With DFT (PBE), we obtain for tetragonal indium monotelluride (space group No. 140) a lattice constant a of 8.616 Å and a lattice constant c of 7.222 Å. Measurements on it find a = 8.437, c = 7.139 Å (TlSe type, tetragonal). With r2SCAN meta-GGA, we obtain for NiAgCu₂ (space group No. 119) a lattice constant a of 3.709 Å, a lattice constant c of 7.346 Å, a density of 9.649 g/cm³, a mean distance to the nearest neighbour of 2.610 Å and a shortest distance between two atoms of 2.610 Å. With r2SCAN meta-GGA, we obtain for Sn on the Al site (Sn_Al) (next to 6 Al and 6 Mo) in Ti₃Mo₃Al₂C₄ (space group No. 156) (25% Sn) a lattice constant a of 3.037 Å, a lattice constant c of 18.69 Å, a mean distance from the doped site to its 12 nearest neighbours of 2.983 Å and a change in volume per atom of 1.976 %. Calculations on Ga₄PN₃ (space group No. 215) with r2SCAN meta-GGA yield a lattice constant a of 4.746 Å. With r2SCAN meta-GGA, we obtain for B on the Ge site (B_Ge) in chalcopyrite cadmium germanium arsenide (1 in 8) a lattice constant a of 5.946 Å, a lattice constant c of 11.06 Å, a mean distance from the doped site to its 4 nearest neighbours of 2.122 Å and a change in volume per atom of -3.189 %. Calculations on Sb substituting for Se in Cd2SeTe (space group P-4m2) (25% Sb) with DFT (PBEsol) yield a lattice constant a of 4.518 Å, a lattice constant c of 6.236 Å, a mean distance from the doped site to its 4 nearest neighbours of 2.742 Å and a change in volume per atom of 1.951 %. Calculations on Se on the As site (Se_As) (next to 1 B) in Al₂BAs₃ (space group No. 156) (1 in 12) with DFT (PBE) yield a lattice constant a of 3.838 Å, a lattice constant c of 9.578 Å, a mean distance from the doped site to its nearest neighbour of 2.182 Å and a change in volume per atom of -0.214 %. With DFT (PBE), we obtain for Ge on the Ga site (Ge_Ga) (site 2 of 3) in Ga₄AlB₃N₈ (space group No. 25) (1 in 8) a lattice constant a of 2.928 Å, a lattice constant b of 5.922 Å, a lattice constant c of 8.566 Å, a mean distance from the doped site to its 4 nearest neighbours of 1.869 Å and a change in volume per atom of 0.438 %. With DFT (PBEsol), we obtain for silver indium selenide (space group No. 129) a lattice constant a of 3.914 Å, a lattice constant c of 11.42 Å, a density of 7.228 g/cm³, a mean distance to the nearest neighbour of 2.729 Å and a shortest distance between two atoms of 2.684 Å. As measured, AgInSe2 (chalcopyrite, I-42d) has a density of 5.81 g/cm³ (X-ray). With DFT (PBEsol), we obtain for NiIn4 (space group Ccce) a lattice constant a of 6.102 Å, a lattice constant b of 11.85 Å, a lattice constant c of 6.068 Å, a density of 7.845 g/cm³, a mean distance to the nearest neighbour of 2.650 Å and a shortest distance between two atoms of 2.650 Å. Calculations on TiVSnS₆ (space group No. 8) with PBE+D3(BJ) yield a lattice constant a of 18.16 Å, a lattice constant b of 3.413 Å, a lattice constant c of 5.505 Å, a density of 3.989 g/cm³, a mean distance to the nearest neighbour of 2.399 Å and a β of the conventional cell of 90.41 °. Calculations on a (010) surface slab of PdNiSi₂ (about 11 Å thick (on the ordered crystal's own axes)) with DFT (PBEsol) yield a lattice constant a of 3.387 Å, a lattice constant b of 5.828 Å, a mean distance to the nearest neighbour of 2.332 Å and a height between the outermost atoms of 9.539 Å.